Calculated properties

The chlorine–scandium complex (Cl_C–Sc_Si) in 4H-SiC (4H polytype, charge -1, spin 1/2, on the hexagonal site of C and the quasi-cubic site of Si, about C1 symmetry, nucleus: Cl with 2 Si at 2.14 to 2.38 Å and 1 Sc at 2.33 Å, part of the defect, 2.38 Å from the atom with the most spin) was studied in PBEsol on HSE06 geometries, where its quadrupole coupling eQVzz/h of ³⁵Cl equals -18.7 MHz and its net spin on the atom (in its Voronoi cell) equals 0.028 electrons.